First-principles data

crystal  system  theory  remark  valence band edge of the top half of the slab, referenced to the vacuum level [eV]  conduction band minimum of the slab's upper half relative to vacuum [eV]
rearranged bare β-Ga2O3(010) after HCl adsorption to a coverage of 0.7 nm⁻²  surface unit cell of 1.37 nm²  r²SCAN+rVV10  a rebuilt layer, which a real surface needn't reach  -7.37  -4.45